DFT results

Formula; Space group; Case; Theory; Remark; Result
Cu2HgGeTe2Se2; No. 5; -; HSE06; -; "calculated direct band gap 0.42 eV; calculated Eg^SOC 0.30 eV"
holmium beryllium silicide (HoBeSi); No. 194; -; r2SCAN; -; enthalpy of formation -0.70 eV per atom
BaTi5O11; P21/c; V on Ti's site; the study of a defect (r²SCAN, against HSE06's band edges); -; E_form (mid-gap Fermi level, growth conditions favoring the defect) -0.34 eV
TiV2Tc2 intermetallic; No. 123; (103)-oriented surface; r2SCAN; -; surface energy γ 3.10 J/m^2
thorium tungsten sulfide (ThW6S8); No. 148; -; r2SCAN; -; average volume per atom 18.4 Å^3/atom
molybdenum gallium carbide (Mo3Ga2C); No. 213; (110)-oriented surface; RPBE; on (110), next to Mo; "RPBE activation energy for H2O dissociation from the gas phase 0.19 eV; activation barrier Ea for H2O(ads) dissociation calculated with the RPBE functional 0.77 eV; ETS for H2O dissociation in RPBE 0.19 eV; E_ads(dissociated H2O, adjacent fragments, RPBE) -1.10 eV"
Co2Pt9 intermetallic; No. 164; -; r2SCAN; -; "shear modulus 66 GPa; E-modulus 181 GPa"
lutetium copper zinc selenide (LuCuZnSe3); No. 160; -; DD-RSH-CAM with spin-orbit coupling; -; calculated excess of the smallest direct bandgap over the fundamental bandgap at the DD-RSH-CAM level 0.56 eV
Ba2EuZn2 intermetallic; No. 139; (001)-oriented surface, slab: large; RPBE; -; E_ads(N) from RPBE -0.70 eV
Ag2Al2Te3Se; No. 5; -; r²SCAN+rVV10; -; "mass per unit volume 5.30 g cm⁻³; energy relative to the most stable decomposition products 15 meV atom⁻¹; cohesive energy per atom 3.47 eV per atom"
lithium magnesium oxide (Li2MgO2); No. 164; (11-20)-oriented surface, atoms: as cut; r²SCAN+rVV10; -; "ionisation potential from a semi-local functional 5.62 eV; E_vac − E_CBM (semilocal DFT) -0.30 eV"
Sc2Mg3Pb3 intermetallic; No. 193; (10-12)-oriented surface; r2SCAN; -; surface energy γ 0.65 J/m^2
aluminum chromium vanadium oxide (AlCrVO7); No. 2; -; HSE06; -; calculated direct band gap 3.66 eV
ErRh3Be2; Imma; (101) surface; PBEsol; -; surface energy γ 2.10 J/m^2
Co3NiIr2 intermetallic; No. 12; -; r2SCAN; -; "shear modulus 108 GPa; E-modulus 284 GPa"
copper mercury aluminum telluride (CuHgAlTe3); No. 21; -; r²SCAN+rVV10; -; magnetization M 0.00 Bohr magnetons per atom
Sc2MnCo3 intermetallic; No. 166; -; r2SCAN; -; average volume per atom 14.4 Å^3/atom
lithium aluminum tantalum oxide (LiAl2TaO6); No. 146; (10-10)-oriented surface; r2SCAN; -; surface energy γ 1.63 J/m^2
Cu2Si2O5; No. 5; -; r²SCAN+U+rVV10; -; average volume per atom 13.9 Å^3/atom
KNb2W13Bi2 intermetallic; No. 129; no spin; r²SCAN+rVV10; -; "mass per unit volume 13.78 g cm⁻³; cohesive energy per atom 7.14 eV per atom; Fermi-level density of states 0.616 per eV per atom"
actinium molybdenum sulfide (Ac2Mo3S12); No. 15; -; HSE06; -; calculated band gap 1.53 eV
K4Li2CaSiAs4; No. 121; -; r2SCAN; -; enthalpy of formation -0.74 eV per atom
sodium thorium iridium silicide (Na2Th2Ir5Si5); No. 129; -; r2SCAN; -; "mass per unit volume 9.98 g cm⁻³; energy relative to the most stable decomposition products 8 meV atom⁻¹; cohesive energy per atom 6.16 eV per atom; Fermi-level density of states 0.41 per eV per atom"
LaPd2; Fd-3m; -; r2SCAN; -; "shear modulus 32 GPa; E-modulus 87 GPa"